compound	system	method	remark	vacuum level difference between the polar faces (positive minus negative) [eV]
a free-standing (101) film of 8 cation layers cut from polar orthorhombic (Pca21) ZrO2	polar axis c, at -1.5% biaxial strain, with 1 × (OH⁻ added on the positive face and H⁺ added on the negative face) per 36 Å² cell	LDA on r²SCAN+rVV10 geometries	not checked against measurements; sensitive to the arrangement of H	-0.08
Pca2_1 Hf0.5Zr0.5O2 (001) slab in vacuum (6 cation layers)	polar axis c, Hf and Zr in alternate planes, with 1 × (O replaced by NH) on each face per 26 Å² cell, faces named by its polarization as cut	HSE06 on r²SCAN+rVV10 geometries	not checked against measurements; the film left that phase as it relaxed, and what it became depends on the search; sensitive to the arrangement of H	0.33
Pca2_1 HfO2 (001) slab in vacuum (6 cation layers)	polar axis c, with 1 HCl taken up on each face per 26 Å² cell, faces named by its polarization as cut	PBEsol on r²SCAN+rVV10 geometries	not checked against measurements; the film left that phase as it relaxed, and what it became depends on the search; sensitive to the arrangement of H	0.55